Ge(100)-(2×1), with one Cl on each dimer atom, Ru atom (in O4Ru; bonded to 4 O) of reacted RuO4 (inserted into a surface bond), coverage 0.78 per nm² by r²SCAN ΔSCF on r²SCAN+rVV10 geometries (remark: not checked against measurements; other products may be lower; less sure for a transition metal in a compound) -> initial-state contribution to the ruthenium 3d5/2 chemical shift from ruthenium with 4 bonded oxygen neighbours in RuO4 vapour -4.19 eV